Simulation summary

Formula & Space group & System & Functional & Computed min. direct gap [eV] \\
\hline
tetragonal BSbO4 & I41/amd & (110) surface, 8.9 Å slab & DFT-r2SCAN & 2.183 \\
rhombohedral GeSb2Se2Te2 & R3m & - & DFT-HSE06 & 0.488 \\